Simulation summary

the reaction CH3C(C)O* → CH3CC* + O* on Cu(111)
functional: RPBE//rev-vdW-DF2
reaction barrier measured from the adsorbed reactant: 1.39 eV

elementary step CH<sub>3</sub>C(C)CHC(CH<sub>3</sub>)CH<sub>2</sub>O* + * → CH<sub>3</sub>C(C)CHC(CH<sub>3</sub>)CHO* + H* on Ru(10-11)
functional: r²SCAN+rVV10//rev-vdW-DF2
remark: the same calculation in rev-vdW-DF2 missed its lab check
reaction barrier measured from the adsorbed reactant: 0.60 eV

dissociation of adsorbed SiH<sub>2</sub>SiH<sub>2</sub> into 2 adsorbed SiH<sub>2</sub> on Si-terminated PtSi(011) (lattice parameters b < a < c)
functional: optB88-vdW//rev-vdW-DF2
remark: the same calculation in rev-vdW-DF2 missed its lab check
reaction barrier measured from the adsorbed reactant: 1.15 eV

reaction Ti(cyclo[CCHCHCHCH])(N(CH3)2)3* → Ti(N(CH3)2)3* + cyclo[CCHCHCHCH]* on Si-terminated TiSi(210) (axes b < c < a)
functional: RPBE//rev-vdW-DF2
reaction barrier measured from the adsorbed reactant: 0.86 eV

elementary step MoO(OH)Br<sub>2</sub>* + * → MoO<sub>2</sub>Br<sub>2</sub>* + H* on tetragonal MoSi<sub>2</sub>(112) with Si termination
functional: r²SCAN+rVV10//rev-vdW-DF2
remark: the same calculation in rev-vdW-DF2 missed its lab check; the surface itself rearranges; the saddle is mainly another motion than the bond's breaking; further bonds break past the saddle
reaction barrier measured from the adsorbed reactant: 1.28 eV

elementary step Al(CH<sub>3</sub>)F<sub>2</sub>* + * → Al(CH<sub>3</sub>)F* + F* on Mo(111)
functional: rev-vdW-DF2
remark: this method missed its lab check
reaction barrier measured from the adsorbed reactant: 0.82 eV
apparent activation energy relative to the gas-phase reactant: -2.19 eV

Ir(CH<sub>2</sub>CHCH<sub>2</sub>)<sub>3</sub>(ads) → Ir(CH<sub>2</sub>CHCH<sub>2</sub>)<sub>2</sub>(ads) + CH<sub>2</sub>CHCH<sub>2</sub>(ads) on Ir(211)
functional: RPBE//rev-vdW-DF2
reaction barrier measured from the adsorbed reactant: 0.16 eV
apparent activation energy relative to the gas-phase reactant: -2.70 eV

I atom transfer from adsorbed SiCl<sub>2</sub>I<sub>2</sub> to the Si-terminated C54-TiSi<sub>2</sub>(111) surface, leaving SiCl<sub>2</sub>I*
functional: optB88-vdW//rev-vdW-DF2
remark: the same calculation in rev-vdW-DF2 missed its lab check
reaction barrier measured from the adsorbed reactant: 0.22 eV
apparent activation energy relative to the gas-phase reactant: -0.47 eV

decomposition step of surface-bound cyclic CH(O)CHCHCHCH to cyclic CCH(O)CHCHCH plus adsorbed H on Rh(211)
functional: RPBE//rev-vdW-DF2
reaction barrier measured from the adsorbed reactant: 1.26 eV

reaction WHCp2* → WCp2* + H* on W(110)
functional: r²SCAN+rVV10//rev-vdW-DF2
remark: the same calculation in rev-vdW-DF2 missed its lab check
reaction barrier measured from the adsorbed reactant: 0.14 eV

the reaction Mo(NH)F5* → MoF5* + NH* on Mo/N-terminated β-Mo2N(001)
functional: rev-vdW-DF2
remark: this method missed its lab check
reaction barrier measured from the adsorbed reactant: 0.21 eV

transfer of one hydrogen atom from adsorbed AlH(N(CH<sub>3</sub>)<sub>3</sub>) to the Al/Rh-terminated RhAl(110) surface (leaving adsorbed Al(N(CH<sub>3</sub>)<sub>3</sub>))
functional: r²SCAN+rVV10//rev-vdW-DF2
remark: the same calculation in rev-vdW-DF2 missed its lab check
reaction barrier measured from the adsorbed reactant: 0.04 eV